Calculated properties

tetragonal SrMg2InSn (#107)
functional: DFT (r2SCAN)
remark: without LO-TO splitting
ω_max(Γ): 234 cm^-1

beta-BaZrP2O8
functional: DFT (r2SCAN)
wavenumber of the lowest-lying optical phonon at the Brillouin zone centre (negative if imaginary): -60.45 cm^-1
direction-averaged optical dielectric constant: 2.924
directionally averaged long-wavelength refractive index: 1.710
signed birefringence (nε − nω): -0.004

hexagonal DyAg3Ga2 (#191)
functional: MACE-MPA-0 (machine-learned potential)
bulk modulus: 75 GPa

tetragonal Pt2RhCu3 (#123)
functional: DFT-PBEsol
elastic constant C13: 199.8 GPa
elastic constant C33: 239.2 GPa
elastic constant C44: 106.6 GPa
max. atomic spin moment ms: 0.490 μB
direction-averaged Drude plasma frequency: 5.942 eV
ħω_p,ab: 6.425 eV

hexagonal CsPbCO3F (#187)
functional: DFT (LDA)
wavenumber of the lowest-lying optical phonon at the Brillouin zone centre (negative if imaginary): 63.11 cm^-1

tetragonal LaRuCoAs2 (#119)
functional: MACE-MPA-0 (machine-learned potential)
volume per atom: 18.6 Å³/atom

TiVCo2Sb2 (P-4m2)
functional: rSCAN
magnetic moment per atom: 0.17 μB per atom

YScSe2 (Cm)
functional: BEEF-vdW
average DOS within approximately ±0.4 eV of the Fermi level: 0.524 states/eV per atom

Ta4N3 (I4/mmm), +1.6% uniaxial strain along [001]
functional: r2SCAN+SOC
volume per atom: 11.9 Å³/atom

SiGe (P3m1), +4.5% biaxial strain in the (0001) plane
functional: DFT-PBEsol
E(ε) − E(0): 47.69 meV atom⁻¹
average in-plane stress (σxx + σyy)/2 (tensile > 0): 7.228 GPa

orthorhombic Pb3Ge5 (#25), on the lattice of Sn3Ge5
functional: DFT (LDA)
calculated band gap: 0.00 eV

tetragonal Na2TlPS4 (#121)
functional: DFT (r2SCAN)
heat of formation: -0.88 eV atom⁻¹

TiHf2B6 (P6/mmm)
functional: DFT (r2SCAN)
bulk modulus: 260 GPa

tetragonal V4GaSn (#123), on the lattice of V4GaGe
functional: v2-sregTM
average DOS within approximately ±0.2 eV of the Fermi level: 0.660 states/eV per atom

rhombohedral GdGa3O6 (#146)
functional: DFT (r2SCAN)
volume per atom: 10.7 Å³/atom

monoclinic Cs3RbPd2Te4 (#5), at 4 GPa
functional: rev-vdW-DF2
calculated band gap: 0.52 eV

TaV2CN2 (Cm)
functional: DFT (LDA)
average DOS within approximately ±0.2 eV of the Fermi level: 0.611 states/eV per atom

YPd2AlGa2 (P-3m1)
functional: optB88-vdW
average DOS within approximately ±0.2 eV of the Fermi level: 0.485 states/eV per atom

Ti3AlC (Pm-3m), +0.75% uniaxial strain along [110]
functional: HSEsol
volume per atom: 14.0 Å³/atom

ZrRu3B (Pm-3m)
functional: PBEsol+DMFT
largest persistent d-electron local moment in the paramagnet: 0.060 μB
largest instantaneous d-electron local moment: 1.489 μB
quasiparticle mass enhancement: 1.170

tetragonal CdZnSi2As4 (#82), +2% biaxial strain in the (100) plane, other dimensions held
functional: hybrid DFT (HSE06)
wavenumber of the lowest-lying optical phonon at the Brillouin zone centre (negative if imaginary): 66.54 cm^-1

rhombohedral RbBiSeTe (#160)
functional: DFT-PBEsol
remark: doubtful
directional harmonic mean hole mass ⟨1/mh*⟩⁻¹: 1.104 m_e

tetragonal Zr2PdAu3 (#99)
functional: MACE-MPA-0 (machine-learned potential)
elastic constant C44: 64.42 GPa
νH: 0.360

NaAcPb2S4 (I4/mmm)
functional: DFT (r2SCAN)
volume per atom: 26.8 Å³/atom

1T-niobium(IV) selenide, +1.5% uniaxial strain along [1-100], other dimensions held
functional: rVV10
average DOS within approximately ±0.2 eV of the Fermi level: 0.672 states/eV per atom
mean carrier speed at the Fermi energy: 4.085 10⁵ m/s
E(ε) − E(0): 1.770 meV atom⁻¹
axial stress under uniaxial loading (tensile positive): 1.626 GPa

tetragonal Zr2AgZn (#123)
functional: DFT-PBEsol
remark: without LO-TO splitting
ω_max(Γ): 189 cm^-1

orthorhombic SnGeO4 (#65)
functional: hybrid DFT (HSE06)
calculated band gap: 3.05 eV

orthorhombic Li3CoO4 (#65)
functional: hybrid DFT (HSE06)
remark: not the ground state
calculated band gap: 1.29 eV

BaMg2AgZn (I4mm)
functional: PET-OMat-S (machine-learned potential)
volume per atom: 26.9 Å³/atom

tetragonal Cs2IrClBr5 (#107)
functional: DFT-PBEsol
elastic constant C13: 9.12 GPa
elastic constant C33: 17.07 GPa
elastic constant C44: 7.73 GPa
max. atomic spin moment ms: 0.520 μB
νH: 0.285
aggregate compressional wave velocity VP: 1.949 km/s

RbCsI2O6 (Pm)
functional: DFT (r2SCAN)
bulk modulus: 24 GPa

rhombohedral ZnCrF6 (#148), -1.2% uniaxial strain along [0001]
functional: hybrid DFT (HSE06)
wavenumber of the lowest-lying optical phonon at the Brillouin zone centre (negative if imaginary): 88.86 cm^-1